DFT results

| formula | system | method | remark | +2/+1 CTL referenced to the VBM of amorphous In3GaZn2O8 [eV] | +2/0 CTL referenced to the VBM of amorphous In3GaZn2O8 [eV] |
|---|---|---|---|---|---|
| oxygen vacancy (V_O) close to the interface between amorphous Al2O3 and amorphous In3GaZn2O8 | 5.2 Å from interface 1 on the amorphous Al2O3 side | HSE06 | one site in one model; one charge is only metastable; the defect moves or rebonds away from this site; a lower state of another sort isn't counted; a lower structure may be missing; this method missed its lab check | 4.32 | 3.74 |